{"formula": "B2 Ba1 Ge1 O6", "sg": "R-3, No. 148", "case": "nitrogen atom occupying an oxygen lattice site, 1 of 24 replaced", "xc": "r2SCAN+rVV10", "net magnetic moment of the simulation cell (spin only) [μ_B]": 1, "maximum atom-resolved spin moment [μ_B]": 0.505}